DFT results

Compound	Symmetry	Theory	Remark	Formation energy referenced to the P-4m2 phases of ZrNb5Ir2 and ZrV5Ir2 [meV/atom]
ZrNb4VIr2	P-4m2	DFT-LDA	doubtful: it includes the strain energy of another functional's geometry	13.71